Relaxed structures from a DFT study of Si on Mo's site beside a vacancy of S in free-standing monolayer 2H-MoS2

They can include metastable forms and reference structures, such as a clean host or a free molecule. Learned potentials proposed many of the starting structures, and made any amorphous part.

A slab (Mo35S71Si), relaxed in HSE06:
107
Lattice="18.902 0 0 -9.451 16.3696 0 0 0 19" pbc="T T F"
S -6.276 12.696 7.94
S 6.276 12.696 7.94
S 9.451 12.669 7.933
S -7.81 15.439 7.887
S 7.809 15.439 7.887
S -4.682 15.456 7.949
S 4.682 15.456 7.949
S 6.326 1.83 7.98
S 9.451 1.821 7.984
S 12.576 1.83 7.979
S 3.205 1.866 7.954
S 15.697 1.866 7.954
S -1.614 4.539 7.984
S 1.614 4.539 7.984
S 4.741 4.576 8.004
S 7.881 4.555 7.993
S 11.02 4.555 7.993
S 14.16 4.576 8.004
S 0 7.245 8.004
S -3.155 7.284 7.99
S 3.155 7.284 7.99
S 6.302 7.277 7.991
S 9.451 7.273 7.991
S 12.6 7.277 7.991
S -4.716 9.993 7.98
S -1.571 9.99 7.984
S 1.571 9.99 7.984
S 4.716 9.993 7.98
S 7.866 9.982 7.973
S 11.036 9.982 7.973
S -3.141 12.72 7.973
S 0 12.721 7.977
S 3.141 12.72 7.973
S -1.562 15.454 7.972
S 1.562 15.454 7.972
S 0 1.505 8.899
Si 9.451 15.7 9.342
Mo 3.22 0.046 9.472
Mo 15.682 0.046 9.472
Mo 4.762 2.742 9.535
Mo 7.886 2.731 9.536
Mo 11.015 2.731 9.536
Mo 14.139 2.742 9.534
Mo 1.713 2.791 9.546
Mo 17.189 2.791 9.546
Mo 0 5.414 9.544
Mo 6.314 5.468 9.545
Mo 9.451 5.46 9.542
Mo 12.588 5.468 9.545
Mo -4.727 8.19 9.54
Mo -1.579 8.179 9.54
Mo 1.579 8.179 9.54
Mo 4.726 8.19 9.54
Mo 7.875 8.183 9.536
Mo 11.027 8.183 9.536
Mo -6.291 10.907 9.519
Mo -3.146 10.907 9.528
Mo 0 10.906 9.531
Mo 3.146 10.907 9.528
Mo 6.291 10.907 9.52
Mo 9.451 10.888 9.51
Mo -4.728 13.636 9.505
Mo -1.572 13.637 9.522
Mo 1.572 13.637 9.522
Mo 4.727 13.636 9.505
Mo 7.858 13.572 9.472
Mo 11.044 13.572 9.472
Mo -3.131 16.363 9.518
Mo 0 16.365 9.527
Mo 3.13 16.363 9.518
Mo -3.162 5.489 9.555
Mo 3.161 5.489 9.555
S -7.916 15.534 10.935
S 7.915 15.534 10.936
S 9.451 12.713 11.038
S -4.723 15.462 11.048
S 4.723 15.462 11.048
S 3.199 1.81 11.077
S 6.324 1.811 11.078
S 9.451 1.812 11.082
S 12.578 1.811 11.078
S 15.703 1.81 11.077
S -1.596 4.55 11.113
S 1.595 4.55 11.113
S 7.884 4.548 11.091
S 11.018 4.548 11.091
S 4.745 4.562 11.088
S 14.156 4.562 11.088
S -3.157 7.297 11.1
S 0 7.251 11.078
S 3.157 7.297 11.1
S 6.306 7.286 11.091
S 9.451 7.281 11.087
S 12.596 7.286 11.091
S -4.725 10.012 11.08
S -1.573 10.002 11.081
S 1.573 10.002 11.081
S 4.724 10.012 11.08
S 7.873 10.006 11.071
S 11.029 10.006 11.071
S -6.305 12.735 11.059
S -3.156 12.734 11.064
S 0 12.729 11.073
S 3.156 12.734 11.064
S 6.305 12.735 11.059
S -1.572 15.452 11.074
S 1.572 15.452 11.074

A slab (Mo35S71Si, charge -1, net moment 1 μB), relaxed in HSE06:
107
Lattice="18.902 0 0 -9.451 16.3696 0 0 0 19" pbc="T T F"
S -7.794 15.419 7.867
S 7.797 15.416 7.87
S 6.317 1.83 8.002
S 9.449 1.82 8.011
S 12.576 1.823 7.999
S 3.179 1.874 7.967
S 15.707 1.866 7.95
S 1.596 4.527 8.014
S -1.581 4.561 7.983
S 4.732 4.573 8.031
S 7.878 4.555 8.026
S 11.023 4.553 8.023
S 14.171 4.571 8.02
S -3.148 7.285 8.017
S 0.006 7.261 8.033
S 3.15 7.272 8.032
S 6.299 7.275 8.031
S 9.451 7.272 8.028
S 12.604 7.276 8.023
S -4.715 9.992 8.012
S -1.569 9.993 8.017
S 1.572 9.989 8.022
S 4.716 9.987 8.02
S 7.867 9.982 8.011
S 11.036 9.983 8.008
S -6.276 12.693 7.963
S -3.137 12.716 7.999
S 0 12.717 8.008
S 3.137 12.712 8.003
S 6.277 12.691 7.967
S 9.45 12.675 7.956
S -4.671 15.448 7.952
S 1.557 15.448 7.996
S 4.67 15.445 7.955
S -1.56 15.451 7.996
S -0.014 1.567 8.452
Si 9.453 15.854 9.265
Mo 3.223 0.043 9.461
Mo 15.679 0.04 9.464
Mo 14.155 2.733 9.54
Mo 1.638 2.757 9.548
Mo 17.228 2.79 9.531
Mo -6.29 10.911 9.549
Mo 9.453 10.897 9.541
Mo -4.726 13.638 9.523
Mo -1.572 13.636 9.549
Mo 4.725 13.635 9.526
Mo 7.864 13.588 9.484
Mo 11.041 13.589 9.481
Mo -3.134 16.359 9.534
Mo 3.13 16.357 9.535
Mo 4.744 2.739 9.551
Mo 7.88 2.728 9.562
Mo 11.019 2.726 9.56
Mo 0.001 5.426 9.567
Mo -3.142 5.477 9.565
Mo 3.147 5.465 9.587
Mo 6.307 5.463 9.579
Mo 9.452 5.457 9.574
Mo 12.598 5.462 9.57
Mo -4.721 8.187 9.569
Mo -1.576 8.182 9.57
Mo 1.578 8.179 9.578
Mo 4.723 8.182 9.579
Mo 7.875 8.183 9.573
Mo 11.03 8.183 9.569
Mo -3.146 10.908 9.558
Mo 0 10.907 9.565
Mo 3.146 10.906 9.564
Mo 6.292 10.909 9.554
Mo 1.57 13.635 9.551
Mo -0.002 16.362 9.552
S -7.948 15.583 10.89
S 7.957 15.589 10.887
S 3.156 1.806 11.07
S 6.307 1.805 11.096
S 9.451 1.809 11.106
S 12.596 1.805 11.093
S 15.746 1.799 11.071
S -1.572 4.53 11.127
S 1.562 4.521 11.129
S 4.733 4.544 11.118
S 7.881 4.54 11.12
S 11.029 4.541 11.116
S 14.178 4.545 11.101
S -3.148 7.28 11.121
S -0.002 7.255 11.111
S 3.149 7.278 11.133
S 6.304 7.279 11.127
S 9.455 7.278 11.12
S 12.605 7.278 11.119
S -4.724 10.012 11.109
S -1.575 10.003 11.114
S 1.573 10.004 11.118
S 4.726 10.012 11.115
S 7.877 10.013 11.104
S 11.03 10.012 11.102
S -3.16 12.739 11.089
S -0.002 12.732 11.104
S 3.158 12.739 11.092
S 9.453 12.742 11.054
S -6.312 12.752 11.076
S 6.314 12.753 11.079
S -4.736 15.468 11.058
S -1.578 15.454 11.097
S 1.574 15.453 11.097
S 4.734 15.465 11.059

A slab (Mo35S71Si, charge -2), relaxed in HSE06:
107
Lattice="18.902 0 0 -9.451 16.3696 0 0 0 19" pbc="T T F"
S 3.25 1.811 7.914
S 6.351 1.801 7.944
S 9.451 1.805 7.949
S 12.551 1.801 7.944
S 15.652 1.811 7.914
S -1.612 4.547 7.925
S 1.611 4.547 7.925
S -3.156 7.3 7.941
S 3.156 7.3 7.941
S -1.57 9.992 7.95
S 1.57 9.992 7.95
S -6.293 12.731 7.941
S 6.293 12.731 7.941
S -4.686 15.446 7.949
S -1.559 15.439 7.945
S 1.559 15.439 7.945
S 4.686 15.446 7.949
S 7.883 4.548 7.952
S 11.018 4.548 7.952
S 4.743 4.56 7.967
S 14.159 4.56 7.967
S 0 7.232 7.972
S 6.304 7.284 7.952
S 9.451 7.281 7.954
S 12.598 7.284 7.952
S -4.723 10.01 7.951
S 4.723 10.01 7.951
S 7.872 10.007 7.952
S 11.03 10.007 7.952
S -3.143 12.72 7.952
S 0 12.715 7.95
S 3.143 12.72 7.952
S 9.451 12.721 7.952
S -7.866 15.522 7.98
S 7.865 15.522 7.98
Mo 3.247 0.041 9.5
Mo 15.655 0.041 9.5
S 0 1.624 9.497
Mo 4.804 2.712 9.5
Mo 7.896 2.721 9.499
Mo 11.006 2.721 9.499
Mo 14.098 2.712 9.5
Mo 1.849 2.81 9.5
Mo 17.052 2.811 9.501
Mo 0 5.395 9.5
Mo -3.161 5.51 9.5
Mo 3.161 5.51 9.5
Mo 6.317 5.468 9.499
Mo 9.451 5.46 9.499
Mo 12.584 5.468 9.499
Mo -4.727 8.197 9.499
Mo -1.582 8.18 9.499
Mo 1.582 8.18 9.499
Mo 4.727 8.197 9.499
Mo 7.875 8.192 9.498
Mo 11.027 8.192 9.499
Mo -6.294 10.92 9.499
Mo -3.143 10.906 9.499
Mo 0 10.901 9.499
Mo 3.143 10.906 9.499
Mo 6.294 10.92 9.499
Mo 9.451 10.907 9.499
Mo -7.855 13.601 9.499
Mo -4.716 13.628 9.499
Mo -1.567 13.627 9.499
Mo 1.567 13.627 9.499
Mo 4.716 13.628 9.499
Mo 7.854 13.601 9.499
Si 9.451 15.797 9.498
Mo -3.111 16.35 9.499
Mo 3.11 16.35 9.499
Mo 0 16.35 9.499
S 9.451 1.805 11.049
S 7.884 4.548 11.046
S 11.018 4.548 11.046
S 4.744 4.56 11.031
S 14.158 4.56 11.032
S 0 7.233 11.027
S 6.304 7.284 11.046
S 9.451 7.282 11.043
S 12.598 7.284 11.046
S -4.724 10.01 11.047
S -1.57 9.992 11.048
S 1.57 9.992 11.048
S 4.724 10.01 11.047
S 7.872 10.007 11.045
S 11.03 10.007 11.045
S -3.143 12.72 11.046
S 0 12.715 11.048
S 3.143 12.72 11.046
S 9.451 12.721 11.045
S -4.686 15.446 11.05
S 4.686 15.446 11.05
S -7.866 15.522 11.018
S 7.866 15.522 11.018
S 3.25 1.81 11.086
S 6.351 1.801 11.055
S 12.55 1.801 11.055
S 15.651 1.81 11.086
S -1.612 4.548 11.076
S 1.612 4.548 11.075
S -3.157 7.3 11.058
S 3.156 7.3 11.058
S -6.293 12.73 11.057
S 6.293 12.73 11.057
S -1.559 15.439 11.053
S 1.559 15.439 11.053

A slab (Mo35S71Si, charge +2), relaxed in rev-vdW-DF2:
107
Lattice="19.0201 0 0 -9.5101 16.4719 0 0 0 19" pbc="T T F"
S 6.336 1.844 7.932
S 9.51 1.833 7.929
S 12.684 1.844 7.932
S -1.606 4.628 7.891
S 1.606 4.628 7.892
S 4.767 4.596 7.932
S 7.929 4.574 7.929
S 11.091 4.574 7.929
S 14.253 4.596 7.931
S 0 7.33 7.938
S 6.344 7.317 7.927
S 9.51 7.305 7.927
S 12.676 7.317 7.927
S -3.183 7.352 7.926
S 3.183 7.352 7.926
S 7.918 10.031 7.928
S 11.102 10.031 7.928
S -4.752 10.063 7.926
S -1.585 10.077 7.93
S 1.585 10.077 7.93
S 4.752 10.063 7.926
S 9.51 12.723 7.914
S -6.333 12.773 7.919
S -3.173 12.814 7.933
S 0 12.82 7.931
S 3.173 12.814 7.933
S 6.333 12.772 7.919
S -7.896 15.54 7.937
S 7.897 15.54 7.937
S -4.743 15.555 7.93
S -1.585 15.565 7.931
S 1.585 15.565 7.931
S 4.743 15.555 7.93
S 3.137 1.856 7.951
S 15.883 1.856 7.951
Mo 3.206 -0.001 9.501
Mo 6.339 0.008 9.501
Mo 9.51 0.007 9.5
Mo 12.681 0.008 9.5
Mo 15.814 -0.001 9.5
S 0 1.391 9.502
Mo 7.927 2.748 9.5
Mo 11.094 2.748 9.5
Mo 4.753 2.768 9.5
Mo 14.267 2.768 9.5
Mo -1.618 2.935 9.499
Mo 1.619 2.935 9.5
Mo -3.189 5.533 9.5
Mo 0 5.482 9.5
Mo 3.189 5.533 9.5
Mo 6.348 5.495 9.5
Mo 9.51 5.484 9.5
Mo 12.672 5.495 9.5
Mo -1.592 8.25 9.5
Mo 1.592 8.25 9.5
Mo 4.764 8.243 9.5
Mo 7.926 8.215 9.5
Mo 11.094 8.215 9.5
Mo 14.257 8.243 9.5
Mo 9.51 10.923 9.501
Mo -3.173 10.982 9.5
Mo 0 10.989 9.5
Mo 3.173 10.982 9.5
Mo 6.334 10.957 9.501
Mo 12.686 10.957 9.501
Mo 7.921 13.614 9.501
Mo 11.099 13.614 9.501
Mo -4.767 13.72 9.501
Mo -1.587 13.734 9.5
Mo 1.587 13.734 9.5
Mo 4.767 13.72 9.5
Si 9.511 15.664 9.502
S 3.137 1.857 11.05
S 15.884 1.856 11.049
S 6.336 1.844 11.069
S 9.51 1.833 11.072
S 12.684 1.844 11.069
S -1.606 4.628 11.108
S 1.606 4.628 11.109
S 4.767 4.596 11.069
S 7.929 4.574 11.072
S 11.091 4.574 11.072
S 14.253 4.596 11.069
S 0 7.33 11.063
S 6.344 7.317 11.074
S 9.51 7.305 11.074
S 12.676 7.317 11.074
S -3.183 7.352 11.074
S 3.183 7.352 11.074
S 7.918 10.031 11.073
S 11.102 10.031 11.073
S -4.752 10.063 11.075
S -1.585 10.076 11.071
S 1.584 10.076 11.071
S 4.752 10.063 11.075
S 9.51 12.723 11.088
S -6.333 12.772 11.082
S -3.173 12.814 11.068
S 0 12.82 11.07
S 3.173 12.814 11.067
S 6.333 12.772 11.082
S -7.896 15.54 11.066
S 7.896 15.539 11.065
S -4.742 15.555 11.071
S -1.585 15.565 11.07
S 1.585 15.565 11.07
S 4.743 15.555 11.071

A slab (Mo35S71Si, charge +1, net moment 1 μB), relaxed in rev-vdW-DF2:
107
Lattice="19.0201 0 0 -9.5101 16.4719 0 0 0 19" pbc="T T F"
S 3.197 1.871 7.942
S 15.823 1.871 7.943
S -1.618 4.592 7.949
S 1.618 4.592 7.949
S 7.915 10.034 7.943
S 11.106 10.034 7.943
S -4.747 10.056 7.949
S 4.747 10.056 7.949
S 9.51 12.729 7.895
S -6.318 12.77 7.913
S -3.162 12.805 7.947
S 3.162 12.805 7.947
S 6.318 12.77 7.913
S -7.856 15.531 7.863
S 7.855 15.531 7.863
S -4.716 15.552 7.926
S -1.576 15.559 7.949
S 1.576 15.559 7.949
S 4.716 15.552 7.926
S 6.356 1.846 7.955
S 9.51 1.835 7.959
S 12.664 1.846 7.955
S 4.769 4.602 7.975
S 7.93 4.58 7.965
S 11.091 4.58 7.965
S 14.252 4.602 7.975
S -3.178 7.337 7.96
S 0 7.307 7.974
S 3.178 7.337 7.96
S 6.342 7.318 7.961
S 9.51 7.311 7.959
S 12.678 7.318 7.961
S -1.582 10.062 7.956
S 1.582 10.062 7.956
S 0 12.809 7.951
S 0 1.475 9.054
Si 9.51 15.737 9.351
Mo 3.227 0.02 9.474
Mo 6.351 0.002 9.515
Mo 9.51 0.001 9.524
Mo 12.669 0.001 9.516
Mo 15.793 0.019 9.474
Mo 7.933 2.749 9.532
Mo 11.088 2.749 9.532
Mo 4.779 2.76 9.53
Mo 14.241 2.759 9.53
Mo 1.696 2.862 9.542
Mo 17.325 2.863 9.542
Mo -3.185 5.531 9.548
Mo 0 5.463 9.535
Mo 3.185 5.531 9.547
Mo 6.352 5.5 9.538
Mo 9.51 5.491 9.535
Mo 12.668 5.5 9.538
Mo -4.76 8.243 9.531
Mo -1.591 8.239 9.532
Mo 1.591 8.239 9.531
Mo 4.759 8.243 9.531
Mo 7.925 8.227 9.527
Mo 11.095 8.227 9.527
Mo 9.51 10.943 9.501
Mo -6.333 10.968 9.511
Mo -3.169 10.979 9.52
Mo 0 10.981 9.523
Mo 3.169 10.979 9.52
Mo 6.333 10.968 9.511
Mo 7.917 13.641 9.465
Mo 11.103 13.641 9.465
Mo -4.761 13.722 9.501
Mo -1.584 13.728 9.518
Mo 1.584 13.728 9.518
Mo 4.761 13.722 9.501
S -7.951 15.606 10.97
S 7.95 15.605 10.97
S 3.182 1.827 11.084
S 6.354 1.829 11.096
S 9.51 1.826 11.1
S 12.666 1.829 11.096
S 15.838 1.827 11.084
S -1.603 4.605 11.137
S 1.604 4.605 11.137
S 4.772 4.591 11.102
S 7.932 4.576 11.106
S 11.088 4.576 11.106
S 14.248 4.591 11.103
S 0 7.313 11.09
S 6.346 7.329 11.104
S 9.51 7.321 11.101
S 12.675 7.329 11.104
S -3.18 7.351 11.111
S 3.18 7.351 11.111
S -4.756 10.074 11.094
S -1.585 10.072 11.095
S 1.585 10.072 11.095
S 4.756 10.074 11.094
S 7.923 10.058 11.084
S 11.097 10.058 11.084
S -6.348 12.804 11.073
S -3.177 12.816 11.079
S 0 12.814 11.088
S 3.177 12.816 11.079
S 6.348 12.804 11.073
S 9.51 12.771 11.058
S -4.753 15.555 11.069
S -1.585 15.555 11.09
S 1.585 15.555 11.09
S 4.753 15.555 11.07

A slab (Mo35S71Si), relaxed in rev-vdW-DF2:
107
Lattice="19.0201 0 0 -9.5101 16.4719 0 0 0 19" pbc="T T F"
S 3.218 1.878 7.937
S 15.802 1.878 7.937
S -6.312 12.775 7.918
S 6.312 12.775 7.918
S 9.51 12.751 7.911
S -7.852 15.536 7.865
S 7.852 15.536 7.865
S -4.71 15.553 7.931
S 4.71 15.553 7.931
S 6.362 1.842 7.963
S 9.51 1.834 7.968
S 12.658 1.842 7.963
S -1.62 4.571 7.965
S 1.62 4.571 7.965
S 4.768 4.603 7.987
S 7.93 4.583 7.975
S 11.091 4.583 7.976
S 14.252 4.602 7.987
S -3.175 7.329 7.97
S 0 7.298 7.982
S 3.175 7.329 7.97
S 6.341 7.321 7.972
S 9.51 7.317 7.971
S 12.679 7.321 7.972
S 7.915 10.044 7.952
S 11.105 10.044 7.952
S -4.746 10.055 7.96
S -1.581 10.055 7.964
S 1.581 10.055 7.964
S 4.746 10.055 7.96
S -3.159 12.801 7.954
S 0 12.803 7.958
S 3.159 12.801 7.954
S -1.572 15.554 7.955
S 1.572 15.554 7.955
S 0 1.513 8.898
Si 9.51 15.782 9.339
Mo 3.239 0.042 9.474
Mo 15.781 0.042 9.474
Mo 7.934 2.749 9.54
Mo 11.086 2.749 9.54
Mo 1.715 2.816 9.549
Mo 4.789 2.757 9.539
Mo 14.231 2.757 9.539
Mo 17.305 2.816 9.549
Mo 0 5.455 9.541
Mo 6.352 5.502 9.548
Mo 9.51 5.494 9.544
Mo 12.668 5.502 9.548
Mo -4.756 8.241 9.54
Mo -1.589 8.232 9.54
Mo 1.589 8.232 9.54
Mo 4.756 8.241 9.54
Mo 7.924 8.235 9.536
Mo 11.096 8.235 9.536
Mo -6.331 10.976 9.519
Mo -3.166 10.976 9.528
Mo 0 10.976 9.531
Mo 3.166 10.976 9.528
Mo 6.331 10.976 9.519
Mo 9.51 10.957 9.509
Mo -4.755 13.721 9.506
Mo -1.581 13.724 9.524
Mo 1.581 13.724 9.524
Mo 4.755 13.721 9.506
Mo 7.901 13.659 9.47
Mo 11.12 13.659 9.47
Mo -3.151 16.466 9.522
Mo 0 16.468 9.531
Mo 3.151 16.466 9.522
Mo -3.179 5.525 9.558
Mo 3.179 5.525 9.557
S -7.962 15.628 10.955
S 7.962 15.628 10.955
S 3.207 1.821 11.097
S 6.361 1.823 11.103
S 9.51 1.824 11.106
S 12.659 1.823 11.103
S 15.813 1.821 11.097
S -1.599 4.582 11.135
S 1.6 4.582 11.135
S 4.772 4.589 11.11
S 7.932 4.577 11.114
S 11.088 4.577 11.114
S 14.248 4.589 11.11
S -3.176 7.345 11.121
S 0 7.301 11.097
S 3.176 7.344 11.12
S 6.345 7.332 11.112
S 9.51 7.327 11.107
S 12.675 7.332 11.112
S -4.755 10.076 11.1
S -1.583 10.066 11.102
S 1.583 10.066 11.102
S 4.755 10.075 11.1
S 7.924 10.07 11.091
S 11.096 10.07 11.091
S -6.344 12.814 11.08
S -3.175 12.814 11.085
S 0 12.809 11.095
S 3.175 12.813 11.085
S 6.344 12.814 11.08
S 9.51 12.796 11.055
S -1.582 15.55 11.098
S 1.582 15.55 11.098
S -4.753 15.557 11.072
S 4.753 15.557 11.072

A slab (Mo35S71Si, charge -1, net moment 1 μB), relaxed in rev-vdW-DF2:
107
Lattice="19.0201 0 0 -9.5101 16.4719 0 0 0 19" pbc="T T F"
S 3.251 1.833 7.896
S 6.379 1.825 7.928
S 9.51 1.824 7.932
S 12.641 1.825 7.928
S 15.768 1.833 7.895
S -1.617 4.579 7.91
S 1.618 4.579 7.91
S 4.772 4.594 7.946
S 7.932 4.58 7.933
S 11.088 4.58 7.933
S 14.248 4.594 7.946
S -3.177 7.345 7.923
S 3.177 7.344 7.923
S 6.343 7.33 7.933
S 9.51 7.327 7.935
S 12.677 7.33 7.933
S -4.751 10.07 7.932
S -1.58 10.059 7.932
S 1.581 10.059 7.932
S 4.751 10.07 7.932
S 7.92 10.065 7.933
S 11.1 10.065 7.933
S -6.326 12.802 7.919
S -3.162 12.804 7.934
S 0 12.801 7.932
S 3.162 12.804 7.934
S 6.327 12.803 7.919
S 9.51 12.789 7.93
S -4.718 15.549 7.93
S -1.571 15.544 7.927
S 1.571 15.544 7.927
S 4.718 15.549 7.93
S -7.9 15.598 7.95
S 0 7.291 7.95
S 7.901 15.599 7.951
Mo 3.259 0.043 9.499
Mo 15.762 0.043 9.499
S -0.001 1.534 9.486
Mo 4.812 2.742 9.501
Mo 7.941 2.746 9.501
Mo 11.079 2.746 9.501
Mo 14.208 2.741 9.501
Mo 1.816 2.822 9.5
Mo 17.202 2.823 9.501
Mo 0 5.441 9.501
Mo -3.18 5.54 9.501
Mo 3.18 5.54 9.501
Mo 6.356 5.504 9.502
Mo 9.51 5.496 9.502
Mo 12.664 5.504 9.501
Mo -4.756 8.247 9.501
Mo -1.591 8.234 9.501
Mo 1.591 8.234 9.501
Mo 4.756 8.247 9.501
Mo 7.924 8.242 9.501
Mo 11.096 8.242 9.501
Mo -6.331 10.984 9.501
Mo -3.163 10.976 9.501
Mo 0 10.974 9.501
Mo 3.163 10.976 9.501
Mo 6.331 10.984 9.501
Mo 9.51 10.968 9.5
Mo -7.896 13.674 9.499
Mo -4.748 13.718 9.5
Mo -1.578 13.719 9.501
Mo 1.578 13.719 9.501
Mo 4.748 13.718 9.5
Mo 7.897 13.674 9.499
Si 9.511 15.801 9.495
Mo -3.137 16.46 9.5
Mo 0 16.461 9.501
Mo 3.137 16.46 9.5
S -7.903 15.601 11.043
S 7.905 15.601 11.043
S 3.25 1.832 11.104
S 6.378 1.824 11.073
S 9.51 1.823 11.071
S 12.642 1.824 11.073
S 15.769 1.831 11.105
S -1.617 4.578 11.092
S 1.617 4.578 11.092
S 4.772 4.593 11.056
S 7.932 4.58 11.07
S 11.088 4.58 11.07
S 14.248 4.593 11.056
S -3.177 7.344 11.08
S 0 7.291 11.052
S 3.177 7.344 11.08
S 6.343 7.33 11.07
S 9.51 7.327 11.068
S 12.677 7.33 11.07
S -4.752 10.071 11.07
S -1.581 10.059 11.071
S 1.581 10.059 11.071
S 4.752 10.071 11.07
S 7.921 10.066 11.069
S 11.1 10.066 11.069
S -6.327 12.804 11.081
S -3.163 12.804 11.067
S 0 12.801 11.07
S 3.163 12.804 11.068
S 6.328 12.804 11.081
S 9.51 12.791 11.069
S -4.719 15.549 11.07
S -1.572 15.544 11.074
S 1.572 15.544 11.074
S 4.72 15.549 11.07

A slab (Mo35S71Si, charge -2), relaxed in rev-vdW-DF2:
107
Lattice="19.0201 0 0 -9.5101 16.4719 0 0 0 19" pbc="T T F"
S -7.822 15.503 7.837
S 7.823 15.504 7.838
S -6.307 12.772 7.95
S 9.51 12.762 7.936
S -4.695 15.545 7.939
S 4.696 15.544 7.939
S 6.351 1.837 7.994
S 9.51 1.834 8.009
S 12.67 1.837 7.995
S 3.168 1.889 7.95
S 15.853 1.888 7.951
S -1.582 4.58 7.989
S 1.583 4.58 7.989
S 4.75 4.599 8.016
S 7.923 4.581 8.021
S 11.098 4.58 8.021
S 14.271 4.598 8.017
S -3.163 7.325 8.016
S 0 7.332 8.017
S 3.163 7.325 8.016
S 6.333 7.32 8.021
S 9.51 7.316 8.022
S 12.687 7.32 8.021
S 7.914 10.046 8
S 11.106 10.046 8
S -4.741 10.054 8.007
S -1.58 10.065 8.011
S 1.58 10.065 8.011
S 4.741 10.053 8.007
S -3.153 12.799 7.993
S 0 12.804 8.001
S 3.152 12.798 7.993
S 6.307 12.772 7.95
S -1.567 15.551 7.991
S 1.568 15.551 7.991
S 0 1.589 8.319
Si 9.512 15.996 9.224
Mo 3.242 0.034 9.463
Mo 15.779 0.033 9.464
Mo -1.592 2.805 9.548
Mo 1.593 2.805 9.548
Mo 4.754 2.752 9.548
Mo 14.267 2.752 9.548
Mo 9.51 10.972 9.547
Mo -4.751 13.726 9.533
Mo 4.751 13.726 9.534
Mo 7.905 13.68 9.481
Mo 11.115 13.68 9.48
Mo -3.155 16.46 9.547
Mo 3.156 16.46 9.548
Mo 7.923 2.742 9.576
Mo 11.097 2.742 9.576
Mo -3.152 5.502 9.585
Mo 0 5.49 9.57
Mo 3.153 5.502 9.585
Mo 6.335 5.494 9.587
Mo 9.51 5.489 9.589
Mo 12.685 5.494 9.587
Mo -4.746 8.238 9.587
Mo -1.585 8.245 9.585
Mo 1.585 8.245 9.585
Mo 4.746 8.238 9.586
Mo 7.921 8.235 9.583
Mo 11.099 8.235 9.583
Mo -6.327 10.981 9.56
Mo -3.164 10.982 9.574
Mo 0 10.984 9.579
Mo 3.164 10.982 9.574
Mo 6.327 10.981 9.56
Mo -1.579 13.726 9.565
Mo 1.579 13.726 9.565
Mo 0 16.467 9.568
S -8.01 15.695 10.886
S 8.012 15.695 10.886
S 3.118 1.823 11.082
S 6.326 1.819 11.124
S 9.51 1.824 11.14
S 12.695 1.819 11.124
S 15.904 1.822 11.082
S 4.743 4.564 11.14
S 14.278 4.564 11.14
S 0 7.32 11.143
S -4.753 10.078 11.144
S -1.585 10.075 11.149
S 1.584 10.075 11.149
S 4.753 10.078 11.144
S 7.925 10.082 11.13
S 11.095 10.082 11.13
S -6.354 12.839 11.103
S -3.179 12.824 11.124
S 0 12.817 11.139
S 3.179 12.824 11.124
S 6.354 12.839 11.103
S 9.51 12.838 11.074
S -4.771 15.565 11.09
S -1.588 15.555 11.132
S 1.589 15.555 11.132
S 4.771 15.565 11.09
S -1.542 4.557 11.163
S 1.543 4.558 11.163
S 7.92 4.568 11.15
S 11.1 4.568 11.15
S -3.161 7.322 11.157
S 3.161 7.322 11.157
S 6.335 7.324 11.154
S 9.51 7.324 11.151
S 12.685 7.324 11.154
